formula	case	theory	remark	result
NH2NH adsorbed on Ru(0001)	-	r²SCAN+rVV10//rev-vdW-DF2	the same calculation in rev-vdW-DF2 missed its lab check	formation energy (against NH3(g) and H2(g)) 0.05 eV
CF3C(O)CC(CF3)O on Ir(211)	-	rev-vdW-DF2	this method missed its lab check	formation energy (against H2O(g), CH4(g), HF(g) and H2(g)) 8.19 eV
a-In-Ga-Zn-O (In:Ga:Zn = 1:1:2) containing an H_i defect	average over sites, Fermi energy at the conduction band bottom, with respect to ½H2	HISS	a learned potential made the glass; not checked against measurements; some of its traps are shallow in r2SCAN, and may ionise in a larger cell	formation energy (charge -1) 0.35 eV
CHCHCHCO adsorbed on Cu(111)	-	rev-vdW-DF2	this method missed its lab check	formation energy (against CH4(g), H2O(g) and H2(g)) 6.38 eV
peroxide defect formed by hole self-trapping (charge state +2) in amorphous In-Ga-Zn-O (In:Ga:Zn = 1:3:6)	on atoms within a few Å of an O site at the top of the valence band, originally bonded to Ga at 1.87 Å, Zn at 1.94 Å, Zn at 1.95 Å, Zn at 2.24 Å, Fermi level at the conduction band minimum, against the perfect film	DD-PBE0	a learned potential made the glass; not checked against measurements, and a related check on crystals missed; one site in one model	formation energy (charge +2) 4.69 eV
fluorine substituting for oxygen in amorphous InGaZnO4 with a low density of 4.75 g/cm³	host O site (original neighbors: Ga 1.83 Å, Zn 2.00 Å, In 2.06 Å), Fermi level: CBM, references: 1/2 F2, 1/2 O2	HSE06 (relaxed in HSE06)	a learned potential made the glass; not checked against measurements; one site in one model	formation energy (charge +1) -0.19 eV
fluorine substituting for oxygen in amorphous indium gallium zinc oxide (In:Ga:Zn = 1:3:2)	O site, original bond lengths 1.89 Å (Ga) and 1.99, 1.99, 2.00 Å (Zn), Fermi energy at the CBM, relative to ½F2 and ½O2	HISS	a learned potential made the glass; not checked against measurements; one site in one model; the ion has left its site, so it's more like an interstitial near a neutral vacancy; includes a lasting rearrangement of the glass	formation energy (charge -1) 0.56 eV
interstitial fluorine in amorphous indium zinc oxide (In:Zn = 1:3)	fluoride site at q = -1, bond lengths F–Zn 2.02 Å and F–In 2.19 Å, E_F at the CBM, referenced to ½F2	r2SCAN	a learned potential made the glass; not checked against measurements; one site in one model	formation energy (charge -1) -2.86 eV
MoO(CH2CHCH2) on Mo(111)	-	r²SCAN+rVV10//rev-vdW-DF2	the same calculation in rev-vdW-DF2 missed its lab check	formation energy (against Mo(s), CH4(g), H2O(g) and H2(g)) 0.05 eV
C adatom on Rh(111) precovered with 4.0 CO per nm²	periodic surface cell of 1.01 square nanometres	rev-vdW-DF2	this method missed its lab check on clean surfaces	formation energy (against CH4(g) and H2(g)) 1.57 eV; change in adsorption energy from the clean surface (positive if weaker) 0.18 eV
self-trapped holes (a peroxide at charge +2) in amorphous In-Ga-Zn oxide (In:Ga:Zn = 5:1:3)	on atoms within a few Å of an O site at the top of the valence band, originally bonded to Zn at 1.90 Å, Zn at 1.94 Å, Zn at 1.95 Å, In at 2.64 Å, Fermi level at the conduction band minimum, against the perfect film	r2SCAN	a learned potential made the glass; not checked against measurements, and a related check on crystals missed; one site in one model	formation energy (charge +2) 1.91 eV
RuF2* on mixed Ru/Si-terminated RuSi(110) (CsCl structure)	-	r²SCAN+rVV10//rev-vdW-DF2	the same calculation in rev-vdW-DF2 missed its lab check	formation energy (against Ru(s), HF(g) and H2(g)) 0.57 eV
a-In-Ga-Zn-O (In:Ga:Zn = 10:1:1) containing an O_i defect	at a site where it rests at charge 0 as a peroxide ion, with O bonded to In at 2.28 Å, In at 2.28 Å, and O bonded to Ga at 1.92 Å, In at 2.23 Å, In at 2.60 Å, Fermi level at the conduction band minimum, against ½O2	HISS	a learned potential made the glass; not checked against measurements, and a related check on crystals missed; a single hole may be bound too weakly; one site in one model; includes a lasting rearrangement of the glass	formation energy (charge -1) 0.07 eV
CNH2 adsorbed on Si-terminated MnP-type RhSi(011) (axes b < a < c)	-	optB88-vdW//rev-vdW-DF2	the same calculation in rev-vdW-DF2 missed its lab check	formation energy (against CH4(g), NH3(g) and H2(g)) 1.96 eV
interstitial O in amorphous In-Zn oxide (In:Zn = 5:1)	at a site where it rests at charge 0 as a peroxide ion, with O bonded to In at 2.11 Å, In at 2.17 Å, and O bonded to In at 2.12 Å, In at 2.16 Å, Fermi level at the conduction band minimum, against ½O2	DD-PBE0	a learned potential made the glass; not checked against measurements, and a related check on crystals missed; one site in one model; includes a lasting rearrangement of the glass	formation energy (charge -2) -0.67 eV
cyclo[CCHCH2CH2CHCHCHCH] adsorbed on Si-terminated IrSi(011) (axes b < a < c)	-	rev-vdW-DF2	this method missed its lab check	formation energy (against CH4(g) and H2(g)) 7.85 eV
nitrogen incorporated in place of oxygen in an amorphous In-Zn-O network (In-to-Zn ratio of 1 to 5)	avg. of 3 sites, 2 In + 2 Zn around the defect anion, E_F = E_CBM, vs. ½N2 and ½O2	HSE06	a learned potential made the glass; not checked against measurements, and a related check on crystals missed; a single hole may be bound too weakly	formation energy (charge 0) 4.69 eV
CH3CH2C adsorbed on Si-terminated TiSi(210) (axes b < c < a)	-	r²SCAN+rVV10//rev-vdW-DF2	the same calculation in rev-vdW-DF2 missed its lab check	formation energy (against CH4(g) and H2(g)) 2.47 eV
interstitial H in amorphous In-Ga-Zn oxide (In:Ga:Zn = 2:1:2)	mean over sites, Fermi level at the conduction band minimum, against ½H2	DD-PBE0	a learned potential made the glass; not checked against measurements; some of its traps are shallow in r2SCAN, and may ionise in a larger cell	formation energy (charge -1) 0.29 eV
SiHOH surface species on an WSi2(112) slab (tetragonal, Si-terminated)	-	RPBE//rev-vdW-DF2	the same calculation in rev-vdW-DF2 missed its lab check	formation energy (against H2O(g), SiH4(g) and H2(g)) -0.81 eV
H interstitial near the nitrided SiO2/4H-SiC interface on the polar (0001) and (000-1) faces	1.2 Å into the amorphous SiO2 from interface 2, the C face, (000-1), of 4H-SiC against nitrided SiO2, bonded to 1 N at charge +1, bonded to 1 C at charge -1, Fermi level at the VBM of 4H-SiC, against H2 molecules	HSE06	one site in one model; probably a metastable form; not checked against measurements	formation energy (charge -1) 1.64 eV
dmap adsorbed on Ni/Si-terminated NiSi(010) (axes b < a < c)	dmap: 1-dimethylamino-2-propoxide	r²SCAN+rVV10//rev-vdW-DF2	the same calculation in rev-vdW-DF2 missed its lab check	formation energy (against CH4(g), H2O(g), NH3(g) and H2(g)) 2.52 eV
CHCCCHC adsorbed on Si-terminated C49-TiSi2(021) (axes a < c < b)	-	optB88-vdW//rev-vdW-DF2	the same calculation in rev-vdW-DF2 missed its lab check; the surface itself rearranges	formation energy (against CH4(g) and H2(g)) 6.28 eV
c-[C(CH2CH3)(SiH2)CHCHCHCH] adsorbed on NiSi2(111) with Si termination	-	optB88-vdW//rev-vdW-DF2	the same calculation in rev-vdW-DF2 missed its lab check	formation energy (against CH4(g), SiH4(g) and H2(g)) 5.82 eV
c-[CCCHCHCH] adsorbed on RuAl(100) with Al termination	-	rev-vdW-DF2	this method missed its lab check	formation energy (against CH4(g) and H2(g)) 5.50 eV
MoF on Mo/N-terminated β-Mo2N(001)	-	rev-vdW-DF2	this method missed its lab check	formation energy (against Mo(s), HF(g) and H2(g)) -0.13 eV
Ni(tmeda)(C2H5)Cl adsorbed on Al/Ni-terminated NiAl(110)	tmeda: tetramethylethylenediamine	optB88-vdW//rev-vdW-DF2	the same calculation in rev-vdW-DF2 missed its lab check	formation energy (against Ni(s), CH4(g), NH3(g), HCl(g) and H2(g)) 5.50 eV
atomic Co adsorbed on Si-terminated CoSi2(111) precovered with 16.1 Si per nm²	1.12 nm² cell	optB88-vdW//rev-vdW-DF2	the same calculation in rev-vdW-DF2 missed its lab check on clean surfaces	formation energy (against Co(s)) 0.53 eV; change in adsorption energy from the clean surface (positive if weaker) 0.74 eV
interstitial chlorine in amorphous indium zinc oxide (In:Zn = 2:1)	at a site where it rests at charge -1 as a chloride ion, with Cl bonded to Zn at 2.41 Å, Zn at 2.56 Å, In at 2.70 Å, In at 2.72 Å, In at 2.97 Å, Fermi level at the conduction band minimum, against ½Cl2	HSE06 (relaxed in HSE06)	a learned potential made the glass; not checked against measurements; one site in one model	formation energy (charge -1) -0.17 eV
surface-bound Al(CH3O)I on aluminum-terminated Al3Ta(110)	-	optB88-vdW//rev-vdW-DF2	the same calculation in rev-vdW-DF2 missed its lab check	formation energy (against Al(s), CH4(g), H2O(g), HI(g) and H2(g)) -2.49 eV
interstitial H near the interface of HfO2 on In-terminated InP(001)	0.1 Å into the amorphous HfO2 from interface 2, the lower cation-terminated (001) face of InP against HfO2, bonded to 1 O at charge +1, bonded to 1 O at charge -1, Fermi level at the VBM of InP, against H2 molecules	r2SCAN	one site in one model; not checked against measurements	formation energy (charge +1) -1.21 eV
adsorbed cyclo-CH(SiCl2)CHCHCHCH on hexagonal MoSi2(10-11) with Si termination	-	rev-vdW-DF2	this method missed its lab check; some starts fell apart, so it may be short-lived	formation energy (against HCl(g), SiH4(g), CH4(g) and H2(g)) 2.34 eV